GeIn2Te4, freestanding sheet, under an in-plane biaxial strain of -0.75% / WC / electron work function 4.99 eV